First-principles data

Compound, Space group, Case, Theory, Remark, Result
In3GaAl2N6(100), "C2, No. 5", 5.0 Å film, rev-vdW-DF2, doubtful: it includes the strain energy of another functional's geometry, surface formation energy 2.0 J m⁻²
Ir3NiB3, "R-3, No. 148", "substitutional Se impurity at the B site, 16.7% Se", PBEsol+DMFT, -, largest persistent d-electron local moment in the paramagnet 0.077 Bohr magnetons; largest unscreened (instantaneous) d-shell local moment 1.051 Bohr magnetons
chalcopyrite AGS, -, "substitutional C impurity at the Ga site, 1 in 8", r²SCAN, -, lattice parameter a 5.730 Å; c lattice constant 10.15 Å; average bond length at the dopant site (4 nearest neighbors) 1.948 Å; ΔV_atom/V_atom -3.227 %
Sn5Ge7, "P3, No. 143", "substitutional P impurity at the Ge site (next to 1 Ge and 3 Sn), 1 in 21", MACE-MPA-0 (machine-learned potential), -, ΔE_sub -0.1 eV